Simulation summary

- LiIO3 [P3, no. 143], W incorporated on the I sublattice (WI), 1 in every 6 substituted: GGA-PBEsol net spin magnetic moment per cell 0.993 Bohr magnetons, largest atomic spin magnetic moment 0.168 Bohr magnetons
- alpha-NaH2N [Fddd], neutral Na interstitial, 32-atom cell: AM05 (remark: doubtful) net spin magnetic moment per cell 0.245 Bohr magnetons, largest atomic spin magnetic moment 0.002 Bohr magnetons
- Si2GeO6 [C2, no. 5], neutral Si monovacancy (VSi), 36-atom host supercell: r2SCAN meta-GGA net spin magnetic moment per cell 4 Bohr magnetons, largest atomic spin magnetic moment 0.861 Bohr magnetons
- Ge3N4 [I-43d], neutral Ge vacancy, 28-atom cell: RPBE net spin magnetic moment per cell 4.001 Bohr magnetons, largest atomic spin magnetic moment 0.485 Bohr magnetons